Computed values

At the r²SCAN+U+rVV10 level, NaIn2TiBr6 [P-1] shows a formation energy per atom of -1.2 eV atom⁻¹.
At the r²SCAN level, Ca2Zn3Ge [Pmc21] shows a K_0 of 56 GPa.